Calculated properties

HSE06 run on CsK4BaMg8Ga8(NO)F48·2H2O [P1, triclinic] finished: calculated VBM–CBM gap = 2.72 eV
r2SCAN run on Y2Ti2Si3 [C2/c, monoclinic] finished: atomic volume = 19.1 Å^3/atom
r²SCAN+rVV10 run on CoAlCrBSe6 [P-1] finished: theoretical density = 5.17 g/cm³, signed distance to the hull of all other phases (positive above) = 68 meV/atom, cohesive energy = 4.06 eV/atom, density of states at the Fermi energy = 0.19 per eV per atom
r2SCAN run on Y2Fe3Ru [R-3m, rhombohedral] finished: atomic volume = 17.1 Å^3/atom
r²SCAN+rVV10 run on CoSb2Te5 [P3, trigonal] finished: E_form = -0.12 eV/atom
PET-MAD, harmonic, on a structure that the potential relaxed and DFT didn't run on BaNiAlSi2 [R-3m, rhombohedral] finished: wavenumber of the lowest-lying q = 0 optical phonon computed with an ML potential (negative for an unstable mode) = 68 1/cm, ML-potential frequency of the top Gamma-point phonon excluding the LO shift = 435 1/cm, MLIP-predicted frequency of the softest cell-doubling mode (negative for an unstable mode) = 36 1/cm, largest imaginary phonon frequency from a machine-learning potential (given as negative, 0 if none) = 0 1/cm, maximum phonon frequency (machine-learning potential) = 435 1/cm, mean phonon frequency ⟨ω⟩ (MLIP) = 222 1/cm
HSE06 run on scheelite-type YVO4 finished: calculated VBM–CBM gap = 4.40 eV; vs experiment: YVO4 (I41/amd): band gap 3.7 eV (phosphor host, Eu activated)
r2SCAN run on BaGeO2(SO4) [Cmcm, orthorhombic] finished: theoretical density = 4.50 g/cm³, signed distance to the hull of all other phases (positive above) = 276 meV/atom, cohesive energy = 4.84 eV/atom